Calculated properties

| Formula | Space group | Method | Result |
|---|---|---|---|
| ZrPtZn2 | F-43m | PBEsol | density of electronic states g(E) within roughly 0.4 eV on either side of the Fermi level 0.393 states/eV per atom |
| Sr2FeNiO6 | Fm-3m | r2SCAN | density of electronic states g(E) within roughly 0.4 eV on either side of the Fermi level 0.473 states/eV per atom; largest local magnetic moment (spin contribution) 2.899 μ_B |